Calculated properties

Q: What does HSE06 on r2SCAN geometries give for InAlP2:Zn (P-4m2, 12.5% of Al sites, [Zn] = 1.4×10²¹ cm⁻³) (ordered alloy, periodic array of neutral dopants, at the undoped r2SCAN lattice, no spin-orbit coupling) (remark: this method missed its lab check)?
A: The rigid-band optical effective mass of the undoped host along the c axis at the same hole density is 0.690 m₀ and the rigid-band in-plane (⊥ c) optical effective mass of the undoped host at the same hole density is 0.656 m₀.

Q: What does TASK on r2SCAN geometries give for InGaZnO4 (R3m) with Sb on 4% of the Zn sites (4.9×10²⁰ cm⁻³) (crystal with Ga and Zn in separate layers, periodic array of neutral dopants, at the undoped r2SCAN lattice, site symmetry m, no spin-orbit coupling) (remark: the same calculation in HSE06 missed its lab check)?
A: The c-axis electron conductivity mass of the pristine host under equivalent rigid-band n-type doping is 0.376 m₀ and the optical effective mass normal to c of the undoped host at the same electron density in the rigid-band approximation is 0.366 m₀.

Task: estimate the LAK on r2SCAN geometries result for GaAlAs2:S (P-4m2, 6.25% of As sites, [S] = 1.4×10²¹ cm⁻³) (ordered alloy, periodic array of neutral dopants, at the undoped r2SCAN lattice, no spin-orbit coupling) (remark: the same calculation in HSE06 missed its lab check).
Answer: c-axis electron conductivity mass of the pristine host under equivalent rigid-band n-type doping 0.424 m₀ and optical effective mass normal to c of the undoped host at the same electron density in the rigid-band approximation 0.369 m₀

Q: What does r2SCAN give for the 4H polytype of SiC (P6₃mc) in which bismuth occupies 1.56% of the carbon sites (7.6×10²⁰ dopants per cm³) (periodic array of neutral dopants, site beside 4 Si (hexagonal), at the undoped r2SCAN lattice, site symmetry 3m, no spin-orbit coupling) (remark: the same calculation in HSE06 missed its lab check; another form is close in energy, and other methods may prefer it)?
A: The c-axis electron conductivity mass of the pristine host under equivalent rigid-band n-type doping is 0.556 m₀ and the optical effective mass normal to c of the undoped host at the same electron density in the rigid-band approximation is 0.375 m₀.

Q: What does TASK on r2SCAN geometries give for α-Ga2O3 (R-3c) doped with Si on 1.56% of the Ga sites (6.5×10²⁰ cm⁻³) (periodic array of neutral dopants, at the undoped r2SCAN lattice, no spin-orbit coupling) (remark: the same calculation in HSE06 missed its lab check)?
A: The c-axis electron conductivity mass of the pristine host under equivalent rigid-band n-type doping is 0.401 m₀ and the optical effective mass normal to c of the undoped host at the same electron density in the rigid-band approximation is 0.382 m₀.

Q: What does HSE06 on r2SCAN geometries give for GaAlAs2:Te (P-4m2, 6.25% of As sites, [Te] = 1.4×10²¹ cm⁻³) (ordered alloy, periodic array of neutral dopants, at the undoped r2SCAN lattice, no spin-orbit coupling) (remark: this method missed its lab check)?
A: The c-axis electron conductivity mass of the pristine host under equivalent rigid-band n-type doping is 0.390 m₀ and the optical effective mass normal to c of the undoped host at the same electron density in the rigid-band approximation is 0.341 m₀.

Q: What does LAK on r2SCAN+rVV10 geometries give for phosphorus-doped 2H-WSe2 (P63/mmc) at a doping level of 3.2×10²⁰ atoms/cm³ (1% Se-site substitution) (bulk layered crystal, periodic array of neutral dopants, at the undoped r2SCAN+rVV10 lattice, no spin-orbit coupling) (remark: the same calculation in HSE06 missed its lab check)?
A: The rigid-band optical effective mass of the undoped host along the c axis at the same hole density is 0.886 m₀ and the rigid-band in-plane (⊥ c) optical effective mass of the undoped host at the same hole density is 0.801 m₀.

Task: estimate the r2SCAN result for GaAlAs2:Cd (P-4m2, [Cd] = 3.4×10²⁰ cm⁻³, 3.12% of Ga sites) (ordered alloy, periodic array of neutral dopants, at the undoped r2SCAN lattice, no spin-orbit coupling) (remark: the same calculation in HSE06 missed its lab check).
Answer: rigid-band optical effective mass of the undoped host along the c axis at the same hole density 0.465 m₀ and rigid-band in-plane (⊥ c) optical effective mass of the undoped host at the same hole density 0.469 m₀